Computed values

Compound & Space group & Theory & States at the Fermi level [per eV per atom] \\
\hline
La2In5Ge & Pbam & r2SCAN meta-GGA & 0.42 \\
Ag$_5$AlPd$_6$ & Cmmm & r2SCAN meta-GGA & 0.20 \\
Cu$_4$Ga$_3$SnSr$_2$ & P$\bar{4}$m2 & r2SCAN meta-GGA & 0.42 \\
B$_4$CrMg & P6/mmm & r2SCAN meta-GGA & 0.28 \\